Formula	Space group	Case	Functional	Remark	Result
Mg2ZrMnN4	P2/m	cell parameters taken from Mg2ZrTiN4	HSE	-	net spin moment 0.38 μB per atom
K2ZrTaN6	I4/mmm	-	optB88-vdW	-	mean density of states in a window of roughly ±0.4 eV centred on E_F 1.017 states/eV per atom
CaSn2Te3	P-3m1	+2% biaxial strain in the (0001) plane, other dimensions held	HSE	-	calculated direct band gap 1.008 eV; reciprocal of the direction-averaged inverse hole effective mass 0.172 m0; strain energy per atom 7.254 meV per atom; mean in-plane stress σ_∥ (positive = tensile) 1.745 GPa
Bi2O5	C2/c	on the lattice of Sb2O5	HSE	-	calculated bandgap energy 0.69 eV
CdAg3	Pm-3m	-	r²SCAN	-	mean atomic volume 18.0 A^3/atom
SnGeSi10	P3m1	-	sX-LDA	doubtful: the gap is so narrow that the bands may be crossed or inverted	calculated direct band gap 0.633 eV
SrGeCl6	R-3m	-	HSE	doubtful: it relaxed to a cell whose proportions differ from the given one's by over 8%	mean atomic volume 33.5 A^3/atom
LiSc2OsO6	P21/c	-	GW (G₀W₀@r²SCAN)	-	calculated bandgap energy 1.92 eV
Bi2MoO6	Aea2	-	mBJ	-	calculated direct band gap 2.515 eV
Cs2SrZn2S4	C2/m	-	vdW-DF2	-	CBM effective mass 0.27 m0
Ag3CuAl4	Pmmm	-	PET-OMat-S (machine-learned potential)	-	K_0 89 GPa
Ag3CuAl6	P3m1	-	EAM (force field)	-	lowest optical phonon frequency at Γ (imaginary shown as negative) -31.47 cm^-1
Rb2KAs	P63/mmc	+1% biaxial strain in the (0001) plane	WC	-	mean density of states in a window of roughly ±0.2 eV centred on E_F 0.682 states/eV per atom
Ge3Si3C4	R3m	under an applied pressure of 1 GPa	r²SCAN+rVV10	-	change in cell volume -1.475 %
Sr2ZnH6	P-3m1	-	DFT-LDA	-	CBM effective mass 0.35 m0
Mg2ZnSnSe4	Pmm2	-	GGA-PBEsol	-	lowest optical phonon frequency at Γ (imaginary shown as negative) -31.65 cm^-1